| Crystal | Space group | Functional | Result |
|---|---|---|---|
| Zr2AgGa3 | Cm | r2SCAN | average atomic basin volume of zirconium from Bader analysis 16.0 Å^3; average atomic basin volume of silver from Bader analysis 20.2 Å^3; average atomic basin volume of gallium from Bader analysis 18.4 Å^3 |
| Ag2Sn2Bi | P4/mbm | r2SCAN | average atomic basin volume of silver from Bader analysis 20.6 Å^3; average atomic basin volume of tin from Bader analysis 24.4 Å^3; average atomic basin volume of bismuth from Bader analysis 29.9 Å^3 |